With r²SCAN+rVV10, we obtain for 2Ha-TaSe2 a root-mean-square displacement of Ta along one axis at 298 K of 0.080 Å and a root-mean-square displacement of Se along one axis at 298 K of 0.084 Å.

Calculations on CoPt2O6 (space group P-31m) with r²SCAN+U yield a root-mean-square displacement of Co along one axis at 298 K of 0.068 Å, a root-mean-square displacement of Pt along one axis at 298 K of 0.053 Å and a root-mean-square displacement of O along one axis at 298 K of 0.073 Å.

Calculations on TcO2 (space group P21/c) with r2SCAN meta-GGA yield a root-mean-square displacement of Tc along one axis at 298 K of 0.051 Å and a root-mean-square displacement of O along one axis at 298 K of 0.070 Å.

With r2SCAN meta-GGA, we obtain for SrSO4 (space group P2_1/c) a root-mean-square displacement of Sr along one axis at 298 K of 0.090 Å, a root-mean-square displacement of S along one axis at 298 K of 0.081 Å and a root-mean-square displacement of O along one axis at 298 K of 0.112 Å.

Calculations on La2O2(CO3) (space group C2/c) with r2SCAN meta-GGA yield a root-mean-square displacement of La along one axis at 298 K of 0.070 Å, a root-mean-square displacement of C along one axis at 298 K of 0.084 Å and a root-mean-square displacement of O along one axis at 298 K of 0.104 Å.

With r2SCAN meta-GGA, we obtain for SrMg2Au (space group Cmcm) a root-mean-square displacement of Sr along one axis at 298 K of 0.116 Å, a root-mean-square displacement of Mg along one axis at 298 K of 0.119 Å and a root-mean-square displacement of Au along one axis at 298 K of 0.109 Å.

Calculations on Gd3Cu3Sb4 (space group I-43d) with r2SCAN meta-GGA yield a root-mean-square displacement of Gd along one axis at 298 K of 0.087 Å, a root-mean-square displacement of Cu along one axis at 298 K of 0.089 Å and a root-mean-square displacement of Sb along one axis at 298 K of 0.077 Å.

Calculations on orthorhombic perovskite SrNbO3 with r2SCAN meta-GGA yield a root-mean-square displacement of Sr along one axis at 298 K of 0.093 Å, a root-mean-square displacement of Nb along one axis at 298 K of 0.052 Å and a root-mean-square displacement of O along one axis at 298 K of 0.087 Å.

With r2SCAN meta-GGA, we obtain for chopinite Mg3(PO4)2 (space group P21/c) a root-mean-square displacement of Mg along one axis at 298 K of 0.077 Å, a root-mean-square displacement of P along one axis at 298 K of 0.063 Å and a root-mean-square displacement of O along one axis at 298 K of 0.080 Å.

With r2SCAN meta-GGA, we obtain for PrCo(CN)6 (space group P63/mmc) a root-mean-square displacement of Pr along one axis at 298 K of 0.091 Å, a root-mean-square displacement of Co along one axis at 298 K of 0.093 Å, a root-mean-square displacement of C along one axis at 298 K of 0.132 Å and a root-mean-square displacement of N along one axis at 298 K of 0.183 Å.

With r2SCAN meta-GGA, we obtain for Ba2CuTeO6 (space group P-1) a root-mean-square displacement of Ba along one axis at 298 K of 0.090 Å, a root-mean-square displacement of Cu along one axis at 298 K of 0.078 Å, a root-mean-square displacement of Te along one axis at 298 K of 0.062 Å and a root-mean-square displacement of O along one axis at 298 K of 0.102 Å.

Calculations on CsVN2 (space group Fd-3m) with r2SCAN meta-GGA yield a root-mean-square displacement of Cs along one axis at 298 K of 0.116 Å, a root-mean-square displacement of V along one axis at 298 K of 0.063 Å and a root-mean-square displacement of N along one axis at 298 K of 0.103 Å.

With r²SCAN+U+rVV10, we obtain for RbCrCl3 (space group C2/c) a root-mean-square displacement of Rb along one axis at 298 K of 0.188 Å, a root-mean-square displacement of Cr along one axis at 298 K of 0.138 Å and a root-mean-square displacement of Cl along one axis at 298 K of 0.155 Å.

With r2SCAN meta-GGA, we obtain for RbGd3F10 (space group P6_3mc) a root-mean-square displacement of Rb along one axis at 298 K of 0.141 Å, a root-mean-square displacement of Gd along one axis at 298 K of 0.073 Å and a root-mean-square displacement of F along one axis at 298 K of 0.113 Å.

Calculations on olivine-type Li2ZnCl4 with r2SCAN meta-GGA yield a root-mean-square displacement of Li along one axis at 298 K of 0.189 Å, a root-mean-square displacement of Zn along one axis at 298 K of 0.136 Å and a root-mean-square displacement of Cl along one axis at 298 K of 0.139 Å.

Calculations on Ti4GeN3 (space group P63/mmc) with r2SCAN meta-GGA yield a root-mean-square displacement of Ti along one axis at 298 K of 0.057 Å, a root-mean-square displacement of Ge along one axis at 298 K of 0.081 Å and a root-mean-square displacement of N along one axis at 298 K of 0.059 Å.

Calculations on thortveitite (Sc2Si2O7) (space group C2/m) with r2SCAN meta-GGA yield a root-mean-square displacement of Sc along one axis at 298 K of 0.064 Å, a root-mean-square displacement of Si along one axis at 298 K of 0.060 Å and a root-mean-square displacement of O along one axis at 298 K of 0.084 Å.

Calculations on NaSr3NbO6 (space group R-3c) with r2SCAN meta-GGA yield a root-mean-square displacement of Na along one axis at 298 K of 0.101 Å, a root-mean-square displacement of Sr along one axis at 298 K of 0.079 Å, a root-mean-square displacement of Nb along one axis at 298 K of 0.062 Å and a root-mean-square displacement of O along one axis at 298 K of 0.088 Å.

Calculations on Co2FeAl (space group P4/mmm) with r2SCAN meta-GGA yield a root-mean-square displacement of Co along one axis at 298 K of 0.059 Å, a root-mean-square displacement of Fe along one axis at 298 K of 0.057 Å and a root-mean-square displacement of Al along one axis at 298 K of 0.063 Å.

With r2SCAN meta-GGA, we obtain for EuCuO2 (space group R-3m) a root-mean-square displacement of Eu along one axis at 298 K of 0.086 Å, a root-mean-square displacement of Cu along one axis at 298 K of 0.120 Å and a root-mean-square displacement of O along one axis at 298 K of 0.095 Å.

With r2SCAN meta-GGA, we obtain for AlB2-type ZrB2 a root-mean-square displacement of Zr along one axis at 298 K of 0.044 Å and a root-mean-square displacement of B along one axis at 298 K of 0.058 Å.

With r2SCAN meta-GGA, we obtain for BaSr2RhO5 (space group Immm) a root-mean-square displacement of Ba along one axis at 298 K of 0.093 Å, a root-mean-square displacement of Sr along one axis at 298 K of 0.072 Å, a root-mean-square displacement of Rh along one axis at 298 K of 0.056 Å and a root-mean-square displacement of O along one axis at 298 K of 0.092 Å.

Calculations on Be4Si2O7(OH)2 (space group Cmc21) with r2SCAN meta-GGA yield a root-mean-square displacement of Be along one axis at 298 K of 0.073 Å, a root-mean-square displacement of H along one axis at 298 K of 0.157 Å, a root-mean-square displacement of Si along one axis at 298 K of 0.058 Å and a root-mean-square displacement of O along one axis at 298 K of 0.076 Å.

Calculations on beta-Mn3Al9Si with r2SCAN meta-GGA yield a root-mean-square displacement of Mn along one axis at 298 K of 0.061 Å, a root-mean-square displacement of Al along one axis at 298 K of 0.078 Å and a root-mean-square displacement of Si along one axis at 298 K of 0.069 Å.